According to r²SCAN, the BaSiO<sub>3</sub> (110) surface (C2/c, monoclinic) (terminated by half a plane of Ba over O, O, Ba and Si) has a filled surface states above valence top of 0.83 eV, an empty surface states below conduction bottom of 0.64 eV and a tensile surface stress averaged over directions of -0.2 N/m.